Simulation summary

- CdSnAsP [I212121]: PET-OMat-S (machine-learned potential) enthalpy of formation -0.11 eV atom⁻¹
- KCrS2 [R-3m], neutral S vacancy, 28-atom cell: optB88-vdW net μ_spin per cell 23 μB, largest single-site spin moment (m_max) 3.351 μB